Task: estimate the PET-OMat-S (machine-learned potential) result for niggliite (PtSn).
Answer: softest optical mode frequency at q = 0 (negative if unstable) 76.34 cm-1

Q: What does GFN1-xTB (tight binding) give for ordered Sn$_{0.25}$Si$_{0.75}$ (space group P$\bar{4}$m2, tetragonal) (under 2 GPa)?
A: The cell volume per atom is 23.5 Å³/atom.